monoclinic BeIn$_{2}$SiO$_{6}$ [#5] was studied in DFT (r2SCAN), where its formation energy equals -2.37 eV atom⁻¹. Within RPBE, a (120) slab of monoclinic Na$_{2}$BiCu$_{4}$O$_{8}$ [#14] (remark: relaxed again to a b axis 6% longer than its try's) is found to have an oxygen adsorption energy calculated with the RPBE functional of 2.79 eV, an OOH adsorption energy (RPBE) of 3.92 eV and a RPBE adsorption energy difference ΔE_O − ΔE_OOH of -1.14 eV. Within r2SCAN+rVV10, orthorhombic Zr$_{2}$Sn$_{3}$Te$_{2}$ [#63] is found to have a mass density of 7.50 g/cm³, a ΔE vs. competing phases of 118 meV atom⁻¹, a cohesive energy (E$_{coh}$) of 4.50 eV atom⁻¹ and an electronic DOS g(E$_{F}$) of 0.42 per eV per atom. Within DFT (r2SCAN), orthorhombic MgZn$_{3}$Pt$_{2}$O$_{8}$ [#35] is found to have a B$_{0}$ of 167 GPa. Within DFT (r2SCAN), hexagonal WMnIr$_{6}$ [#187] is found to have an average energy of a set of vacancies of 2.28 eV. The (0001) surface of Li3Mg22TiGe13 [R3] was studied in DFT (r2SCAN) (remark: on the Mg12Ti side of (0001), N next to Ti, H to Ge), where its DFT-r2SCAN energy of side-by-side NH$_{3}$ dissociation products equals -1.25 eV. Within r2SCAN+U, rhombohedral LiMgCr$_{3}$VO$_{8}$ [#160] is found to have a site magnetic moment (max.) of 2.40 μB, a μ_0M_s of 0.00 T and an energy gain of the FM state over the most stable alternative spin configuration of -16 meV per magnetic atom. Within r2SCAN+rVV10, orthorhombic NaBa$_{4}$AgAs$_{2}$Te$_{2}$ [#59] is found to have a formation energy of -1.42 eV atom⁻¹.